Formula; Space group; Case; Functional; Remark; Result
aqueous-phase reaction of H2O with Ge(GeH3)(OH)2-GeH3 (Ge cluster model) that breaks the Ge-Ge bond; -; associative route in pure H₂O, 4 explicit waters in addition to the reactants; ωB97M-V/SMD//B3LYP-D4; this method missed its lab check; "Gibbs energy of the reactant complex relative to the separated reactants (25 °C) 13.0 kJ/mol; Gibbs energy of the first intermediate relative to the separated reactants (adduct, 25 °C) 99.6 kJ/mol; Gibbs energy of the second intermediate relative to the separated reactants (with the bond broken and a new group on the center, 25 °C) 134.1 kJ/mol; Gibbs energy of the product complex relative to the separated reactants (25 °C) 8.8 kJ/mol"
gaseous SiI(OMe)3; -; name: iodotrimethoxysilane; CCSD(T)//ωB97X-D3(BJ); "not checked against measurements; the ion is at best metastable"; "adiabatic electron affinity -0.11 eV; anion vertical detachment energy 1.97 eV"
reactant complex for gas-phase abstraction from Al(CH3)2Cl by atomic fluorine to give Al(CH2)(CH3)Cl and HF; -; S = 1/2; ωB97X-D3(BJ); -; "C-H distance (bond that the reaction breaks) 1.09 Å; C-H Mayer bond order (bond that the reaction breaks) 0.94; F-H distance (bond that the reaction forms) 2.92 Å; F-H Mayer bond order (bond that the reaction forms) 0.00"
interstitial O near the interface of Al2O3 on GaN(0001); -; 0.0 Å into the GaN from interface 2, the N face, (000-1), of GaN against Al2O3, bonded to 3 Ga at charge +2, bonded to 3 Al at charge -2; TASK; "one site in one model; its depth differs with its charge; the same calculation in HSE06 missed its lab check"; transition level above valence band of GaN (0/-2) 0.92 eV
reaction Ir(EtCp)(chd)* → Ir(cyclo[CH2CHCHCHCHCH])(EtCp)* + H* on Ir(211) precovered with 1.6 (EtCp) per nm²; -; 1.82 nm² cell, chd: 1,3-cyclohexadiene; r²SCAN+rVV10//rev-vdW-DF2; "the same calculation in rev-vdW-DF2 missed its lab check on clean surfaces' barriers; it binds differently on the clean surface; the clean surface's value is doubtful"; energy of the transition state less that on the clean surface, both relative to the gas 2.12 eV
cobalt; Fm-3m, cubic; {100}-microfaceted close-packed step (A step) on the (111) surface, non-reconstructed (335) vicinal slab, 1 ML step height, 7.8 Å terrace width; DFT (PBEsol); such dipoles came out smaller than the few measured ones; step dipole moment per period (positive if it lowers the work function) 0.223 D
short-circuited CoSi2(001)/Hf0.5Zr0.5O2(001)/CoSi2(001) capacitor with a ferroelectric Pca2_1 film and Si-terminated electrodes; -; 8 cation planes thick, ordered alloy, fluorite-type CoSi2 strained to fit the film, abrupt single-domain model, polarization counted from cubic fluorite, with 1/2 N added for each outermost cation at its top interface, polarized away from the top interface, at the interface that the polarization points away from; r²SCAN+rVV10; "not checked against measurements; the electrode is strained by up to 5.1%"; "areal density of contacts from the film's Hf to the electrode's Si 3.8 per nm²; shortest length of contacts from the film's Hf to the electrode's Si 3.14 Å; mean length of contacts from the film's Hf to the electrode's Si 3.14 Å; areal density of contacts from the film's Zr to the electrode's Si 3.8 per nm²; shortest length of contacts from the film's Zr to the electrode's Si 3.27 Å; mean length of contacts from the film's Zr to the electrode's Si 3.27 Å"
F on S's site beside a vacancy of S in the same plane in free-standing monolayer 2H-WS2; -; -; hybrid DFT (HSE06); not checked against measurements; binding energy (positive if they attract) (between neutral defects) 0.17 eV
(101) surface of α-cristobalite SiO2 with 4.9 Q³ silanols/nm²; -; band of the umbrella of CH3 bonded to Si (3 modes per cell) at the reacting site before the step O-SiMe3* + SiH(NMe2)3 → O-SiH(NMe2)2* + SiMe3(NMe2) (earlier: SiMe3(NMe2) binds at O-H and loses NMe2 as HNMe2), computational cell 1.6 nm² in area; r²SCAN+rVV10; such values missed their lab check in r2SCAN+rVV10; "harmonic wavenumber (intensity-weighted mean) 1272 cm-1; harmonic wavenumber with D in place of H 1013 cm-1"
baddeleyite (zirconium oxide); -; silicon-silicon pair (SiZr–SiZr), charge -1, spin 1/2, about C1 symmetry, nucleus: Zr with 7 O at 2.08 to 2.46 Å, with the most spin; hybrid DFT (HSE06); "hardly checked against measurements for such a metal; this charge is never the stable one; much of the isotropic part may be the PAW potential's error; the isotropic part is numerically unsure by about 3 MHz; the orbital term is left out, and may be large; the isotropic part lacks core polarization"; "principal ⁹¹Zr hyperfine value (smallest in size) 33.6 MHz; principal ⁹¹Zr hyperfine value (middle in size) 57.8 MHz; principal ⁹¹Zr hyperfine value (largest in size) 73.2 MHz"
bare TiC(100); -; ordered monolayer of the phosphonic acid C4H11O3P (R-PO(OH)2 → RPO3H* + ½ H2, R = butyl); r²SCAN+rVV10 on rev-vdW-DF2 geometries; this kind of calculation missed its lab check; packing density with the lowest energy per molecule (out of 3.06, 3.57 and 4.29) 3.57 molecules/nm²
SnS-structured monolayer PbGeSSe with Ge and Se uppermost and Pb and S lowermost; -; structural relaxation initialized in a polar state; HSE06 on r²SCAN+rVV10 geometries; not checked against measurements; "in-plane 2D polarization 286 pC/m; electrostatic potential step (vacuum above minus below) -1.286 V; effective charge of a metal atom over its polar displacement 4.6 e"
polar orthorhombic (Pca21) Hf0.5Zr0.5O2 with Ce on 12.5% of the cation sites; -; (001)-oriented film at +2% biaxial strain, single Hf14Zr14Ce4O64 special quasirandom structure, lowest unconstrained polarization-switching path found for 32 formula units; HSE06 on r²SCAN+rVV10 geometries; "not checked against measurements; the path passes a structure below both polar states"; switching barrier 4.0 meV per formula unit
amorphous In-Ga-Zn-O (In:Ga:Zn = 2:1:2); -; "O atom (bonded to 3 In and 1 Zn; 3.08 Å from the defect) at an O vacancy holding one H (charge +1; as H on metal; the missing O was bonded to 2 In and 1 Ga; nearest metals In at 2.0 Å, Ga at 2.0 Å, In at 2.1 Å, Ga at 3.2 Å and Zn at 3.6 Å)"; HSE06 on r²SCAN geometries; "such values missed their lab check; a learned potential made the glass; includes a lasting rearrangement of the glass"; quadrupole coupling C_Q of ¹⁷O -1.42 MHz
SrF2(111); -; reaction Sr* + F* + SiI4(g) → SrI* + SiFI3(g) at a top Sr atom (originally bonded to 7 F), 1.29 nm² cell; HSE06-D3(BJ)//r²SCAN+rVV10; not checked against measurements; reaction energy of the ligand's uptake -0.89 eV
interstitial O near the interface of amorphous Al2O3 on amorphous InGa3Zn2O8; -; 0.2 Å into the amorphous Al2O3 from interface 1, bonded to 1 Ga + 1 O at charge +1, bonded to 2 Ga + 1 Zn at charge -2; hybrid DFT (HSE06); "one site in one model; a metastable level; its depth differs with its charge; this method missed its lab check"; "transition level above valence band of amorphous InGa3Zn2O8 (0/-1) 2.59 eV; transition level below conduction band of amorphous InGa3Zn2O8 (0/-1) 0.27 eV; transition level above valence band of amorphous Al2O3 (0/-1) 2.32 eV; transition level below conduction band of amorphous Al2O3 (0/-1) 3.11 eV; transition level above valence band of amorphous InGa3Zn2O8 (-1/-2) 1.86 eV; transition level below conduction band of amorphous InGa3Zn2O8 (-1/-2) 1.01 eV"
bare Rh(111); -; "Cl atom (bonded to Si, and to Rh of the surface; one of 2 alike) of intact adsorbed SiMeCl3, coverage 1.01 per nm²"; r²SCAN ΔSCF on r²SCAN+rVV10 geometries; "not checked against measurements; at best metastable, as a reacted form is lower"; "core-level Cl 2p3/2 binding-energy shift (relative to Cl bonded to Si in gaseous SiMeCl3, after adding the adsorbate-free surface's work function) -0.90 eV; initial-state part of the Cl 2p3/2 shift (relative to Cl bonded to Si in gaseous SiMeCl3, after adding the adsorbate-free surface's work function) 1.59 eV; final-state (screening) part of the Cl 2p3/2 shift (relative to Cl bonded to Si in gaseous SiMeCl3, after adding the adsorbate-free surface's work function) -2.49 eV"
amorphous In-Zn-O with In:Zn = 1:3; -; O atom (bonded to 2 In and 2 Zn at 2.01 to 2.16 Å), defect-free quenched configuration #7; r²SCAN with semicore states; "such values missed their lab check; a learned potential made the glass"; quadrupole coupling C_Q of ¹⁷O -3.48 MHz
titanium trialuminide; I4/mmm, tetragonal; random distribution of Ti on the Al sublattice, D022, 6.2 in every 100 lattice sites or 8% of the Al sublattice, spin-polarized start with aligned moments; DFT (PBEsol); relaxed without spin; "root-mean-square displacement of the atoms from their lattice sites 0.04 Å; largest principal strain against the perfect crystal at equal volume (in any cell, uncertain by up to 2 points) 1.1 %"
hexagonal lanthanum(III) oxide; -; substitutional copper impurity at the lanthanum site (CuLa), +2 charge state, S = 1, near-C1 symmetry; r²SCAN on HSE06 geometries; a lower, rearranged state exists; "net spin on all the Cu atoms 0.00 electrons; net spin on all the La atoms -0.02 electrons; net spin on all the O atoms 2.02 electrons"
Rh interstitial in a-Si2N2O; -; charge state 0, ground-state site in each structural model, averaged over models; DD-PBE0 on r²SCAN geometries; "not checked against measurements; a learned potential made the glass; the guest binds to a flaw of the glass in some cells"; solution energy (against a free Rh atom) -2.72 eV
MgZnO2, Pmc2₁ phase, with 12.5% of Zn replaced by Sb (2.6 × 10^21 cm^-3); -; ordered alloy host, neutral dopants in a periodic supercell, lattice fixed at undoped r2SCAN values, C_s site, without spin-orbit coupling; HSE06 on r²SCAN geometries; "not checked against measurements; the host is distorted throughout the cell; another form is close in energy, and other methods may prefer it"; "shift of the valence band edge on doping (aligned at the host's cores) -0.111 eV; spectral weight kept by the valence band edge 85 %; share of the valence band edge on Sb 0.2 %; spin splitting of the valence band edge (minority minus majority) 0.024 eV"
amorphous In-Ga-O with In:Ga = 2:1; -; "O atom (bonded to 3 In and 1 Ga; 3.02 Å from the defect) at an O vacancy holding one H (charge -1; as H on metal; the missing O was bonded to 2 In and 1 Ga; nearest metals Ga at 1.6 Å, In at 1.9 Å, In at 2.4 Å, In at 3.1 Å and Ga at 3.1 Å)"; DFT (r2SCAN); "such values missed their lab check; a learned potential made the glass; metals trap two of the electrons, and in HSE06 such forms are almost never as stable as charge +1"; "quadrupole coupling C_Q of ¹⁷O -3.01 MHz; field-gradient asymmetry η 0.47"
amorphous InGaZnO4 (cooled at 270 K/ps); -; "Ga atom (bonded to 5 O; 3.51 Å from the defect) at an O vacancy with one H 3.5 Å away (charge -1; as H on metal; the missing O was bonded to 1 In and 3 Zn; the metals nearest to the vacant site are In at 1.6 Å, In at 1.8 Å, Zn at 2.0 Å, Zn at 3.6 Å and In at 3.9 Å)"; DFT (r2SCAN); "not checked against measurements; a learned potential made the glass; metals trap two of the electrons, and in HSE06 such forms are almost never as stable as charge +1; includes a lasting rearrangement of the glass; without the cell's charged background, about 0.2 eV higher per unit of positive charge; with the core hole its sign may differ"; "initial-state Ga 1s binding-energy shift (relative to its element's mean in the defect-free film) -0.12 eV; initial-state Ga 1s binding-energy shift (relative to the same atom without the defect) 0.03 eV"